Computed values

GGA-PBEsol predicts that ZrZnSnAl in Pmmm, no. 47 has a bulk modulus K of 99 GPa.